First-principles data

Experimentally, CsS3Sn (P-1) has a band gap of 2.44 eV (triclinic). When CsS$_{3}$Sn (P$\bar{1}$) is calculated with HISS, the calculated band gap is 3.38 eV.
We ran vdW-DF-cx on a (10$\bar{1}$0)-oriented Cd$_{3}$MgS$_{6}$Zn$_{2}$ surface (P31m) (d$_{slab}$ = 12.0 Å) and found that its electron affinity (EA) is 3.96 eV.
When a Hg-for-Al substitution (8-fold site) in Al$_{3}$NbRh$_{2}$ (P4/mmm) (1-in-12 replacement) is calculated with OFR2 (remark: doubtful: it includes the strain energy of another functional's geometry), the substitutional energy is 3.08 eV.
When Ba4Cu3O6Se (Im-3m) is calculated with LDA+U, the mean density of states in a window of roughly ±0.4 eV centred on E$_{F}$ is 0.165 states/eV per atom.